| Compound | Symmetry | Functional | Result |
|---|---|---|---|
| C₂NaO₆Sc | R-3, rhombohedral | HSE06 | theoretical least direct gap 6.27 eV |
| HfMgRb₂S₄ | P2/c, monoclinic | HSE06 | theoretical least direct gap 3.03 eV; theoretical band gap with spin-orbit coupling 2.98 eV |
| AlCuS₄Zn₂ | Pmn2₁, orthorhombic | HSE06 | theoretical least direct gap 3.16 eV; density 3.75 g/cm³; energy above competing phases 4 meV/atom |
| Ag₂Lu₄Na₃O₁₀Y | R-3m, rhombohedral | HSE06 | theoretical least direct gap 4.53 eV |
| As₁₂CdMg₅Sn₆ | I-4, tetragonal | HSE06 | theoretical least direct gap 0.72 eV; theoretical band gap with spin-orbit coupling 0.64 eV |
| Be₂Li₂O₃ | Cmc2₁, orthorhombic | HSE06 | theoretical least direct gap 8.18 eV |
| ordered Mg₀.₅Cd₀.₅S | P4₁2₁2, tetragonal | HSE06 | theoretical least direct gap 3.39 eV; theoretical band gap with spin-orbit coupling 3.37 eV |
| CaO₂Rb₂ | I-42d, tetragonal | HSE06 | theoretical least direct gap 3.94 eV |
| BaCd₂Cu₂P₄Sr₂ | P-3, trigonal | HSE06 | theoretical least direct gap 1.27 eV; density 5.16 g/cm³ |
| KTh2Sb3 | P-3m1 | r2SCAN+rVV10 | theoretical least direct gap 0.88 eV |
| Ba₂Hf₂O₁₂Si₃ | P2₁3, cubic | HSE06 | theoretical least direct gap 6.24 eV; theoretical band gap with spin-orbit coupling 6.23 eV |
| Al₃LaO₆ | C2/c, monoclinic | HSE06 | theoretical least direct gap 5.82 eV |
| AlF₇PbZn | C2/c, monoclinic | HSE06 | theoretical least direct gap 7.14 eV |
| Co₂O₇V₂ | P-1, triclinic | HSE06 | theoretical least direct gap 2.48 eV |
| CsCuSnSe3 | C2/c | r2SCAN+rVV10 | theoretical least direct gap 0.17 eV |
| BePdCl6 | P1 | HSE06 | theoretical least direct gap 2.25 eV; theoretical band gap with spin-orbit coupling 2.21 eV |
| ZnAl(PO4)F2 | Pna21 | HSE06 | theoretical least direct gap 6.99 eV; density 4.11 g/cm³; energy above competing phases 74 meV/atom |
| ordered In₀.₂₅Al₀.₇₅P | I-42m, tetragonal | HSE06 | theoretical least direct gap 2.39 eV |
| Ag₁₅InS₁₆Se₈Sn₇Tc | P1, triclinic | HSE06 | theoretical least direct gap 0.94 eV |
| ordered K₀.₅Na₀.₅LaVO₄ | P4mm, tetragonal | HSE06 | theoretical least direct gap 3.11 eV |
| spinel MgIn2O4 | Fd-3m | HSE06 | theoretical least direct gap 3.54 eV; theoretical band gap with spin-orbit coupling 3.54 eV |
| Hf₂LaN₁₀Ta₂Y₃ | P1, triclinic | r2SCAN | theoretical least direct gap 1.55 eV |
| La10Cu7O22 | Cmmm | r2SCAN+U+rVV10 | theoretical least direct gap 0.53 eV |
| Cs₂F₄GdH₂Na | P-3m1, trigonal | HSE06 | theoretical least direct gap 3.87 eV; theoretical band gap with spin-orbit coupling 3.86 eV; density 4.41 g/cm³; energy above competing phases 41 meV/atom |